First-principles data

Crystal; Space group; Case; Method; Remark; Result
SrAu₂O₄; I4₁/a; -; PW91; doubtful; hole effective mass m_h* harmonically averaged over directions 2.739 m_0
In4TeSeS2; -; sheet; PBEsol; doubtful; electron affinity (EA) 4.24 eV
Al₅BN₆; R3; under biaxial strain of +0.5% in the (0001) plane; PET-OMAD-S (machine-learned potential); -; "E(ε) − E(0) 0.750 meV atom⁻¹; ⟨σ_∥⟩ (tension positive) 2.413 GPa"
Fe₃NiB₄; Pm; -; PBE; -; magnetic moment 0.32 μB/atom